{"formula": "MgCdSi2P4", "sg": "I-4", "xc": "r2SCAN meta-GGA", "calculated band-gap energy [eV]": 1.7}
{"formula": "CaPtGa", "sg": "P63/mmc", "xc": "LDA (VWN)", "calculated band-gap energy [eV]": 0.0}